formula & symmetry & case & theory & remark & result \\
\hline
Li2Ba2CdTe2SeF2 & Imm2 & (015) surface & r2SCAN & may be polar & surface energy 0.45 J/m^2 \\
Ca₁₆Hf₁₅O₄₈Te & P1, triclinic & - & HSE06 & - & calculated bandgap 5.04 eV \\
CrHf₂N₄ & Pbam, orthorhombic & - & r2SCAN & - & shear modulus of elasticity 127 GPa; elastic modulus 326 GPa \\
K5Ti3ON5 & Ima2 & - & r2SCAN & - & magnetization M 0.00 μB/atom \\